Q: What does r²SCAN+rVV10 give for InTeCl (space group P2₁/c)?
A: The theoretical min. direct gap (incl. SOC) is 1.99 eV.

Q: What does r²SCAN+rVV10 give for RbNa₂Sn₂Cl₇ (space group Imm2)?
A: The theoretical min. direct gap (incl. SOC) is 2.00 eV.

Q: What does r²SCAN+rVV10 give for Li₃LaI₆ (space group C2)?
A: The theoretical min. direct gap (incl. SOC) is 3.15 eV.

Q: What does DFT (r2SCAN) give for Bi₃O₃(PO₄) (space group C2/m)?
A: The theoretical min. direct gap (incl. SOC) is 2.58 eV.

Task: estimate the DFT (r2SCAN) result for half-Heusler TiPtSn.
Answer: theoretical min. direct gap (incl. SOC) 1.53 eV

Q: What does r²SCAN+rVV10 give for Rb₂PbGeBr₆ (space group P2₁/c)?
A: The theoretical min. direct gap (incl. SOC) is 1.20 eV.

Q: What does r²SCAN+rVV10 give for Sn3Se2S2 (space group C2/m)?
A: The theoretical min. direct gap (incl. SOC) is 0.46 eV.

Task: estimate the r²SCAN+rVV10 result for Rb5KTe3 (space group C2/c).
Answer: theoretical min. direct gap (incl. SOC) 2.07 eV

Task: estimate the DFT (r2SCAN) result for AcGaAlH (space group P3m1).
Answer: theoretical min. direct gap (incl. SOC) 0.83 eV

Q: What does DFT (r2SCAN) give for Cs₂TlLaF₆ (space group P2₁/c)?
A: The theoretical min. direct gap (incl. SOC) is 5.15 eV.

Task: estimate the DFT (r2SCAN) result for Ca₂BiF (space group P4/nmm).
Answer: theoretical min. direct gap (incl. SOC) 0.55 eV

Q: What does DFT (r2SCAN) give for Ir2S3 (space group R-3c)?
A: The theoretical min. direct gap (incl. SOC) is 1.40 eV.

Q: What does DFT (r2SCAN) give for Na6Pb3P4S16 (space group R3m)?
A: The theoretical min. direct gap (incl. SOC) is 2.36 eV.

Task: estimate the r²SCAN+rVV10 result for Tl₃AgI₅ (space group P6̄2c).
Answer: theoretical min. direct gap (incl. SOC) 1.10 eV

Task: estimate the r²SCAN+rVV10 result for Ag2SiTeS4 (space group P1).
Answer: theoretical min. direct gap (incl. SOC) 1.43 eV

Q: What does r²SCAN+rVV10 give for Ca₅GeBi₂ (space group Pnma)?
A: The theoretical min. direct gap (incl. SOC) is 0.35 eV.

Q: What does r²SCAN+rVV10 give for WMo3Te2Se6 (space group P-6m2)?
A: The theoretical min. direct gap (incl. SOC) is 0.40 eV.

Task: estimate the r²SCAN+rVV10 result for Ba₂CaO₂I₂ (space group I4/mmm).
Answer: theoretical min. direct gap (incl. SOC) 3.55 eV

Q: What does DFT (r2SCAN) give for Sr₄Sb₆O₁₉ (space group I23)?
A: The theoretical min. direct gap (incl. SOC) is 2.46 eV.

Task: estimate the r²SCAN+rVV10 result for BiGaO₃ (space group R3̄).
Answer: theoretical min. direct gap (incl. SOC) 3.31 eV

Q: What does r²SCAN+rVV10 give for C₂₀H₃₆I₂N₄NiO₂ (space group P1̄)?
A: The theoretical min. direct gap (incl. SOC) is 2.01 eV.

Task: estimate the r²SCAN+rVV10 result for Zn₂AlSb(OH)₁₂ (space group P3̄).
Answer: theoretical min. direct gap (incl. SOC) 3.77 eV

Q: What does r²SCAN+rVV10 give for C₁₄H₉IN₄O₂ (space group P2₁)?
A: The theoretical min. direct gap (incl. SOC) is 1.83 eV.

Q: What does r²SCAN+rVV10 give for Ba₃BiO₃Cl₃ (space group Pnma)?
A: The theoretical min. direct gap (incl. SOC) is 4.18 eV.